Calculated properties

Experimentally, Cu2O (Pn-3m) has a highest zone-centre phonon of 79 meV (Γ4- (Γ15-) mode). Within PBEsol, cuprite (red copper oxide) (remark: without LO-TO splitting) is found to have a highest zone-center phonon of 669 cm-1.